Q: What does PET-MAD-S 1.6 (machine-learned potential) give for rhombohedral Hg1 Pb5 S1 Se5 [R3, No. 146]?
A: The enthalpy of formation is -0.49 eV atom⁻¹.

Q: What does GGA-PBEsol give for orthorhombic dipotassium peroxide [Cmce, No. 64]?
A: The electron effective mass is 0.97 m_e.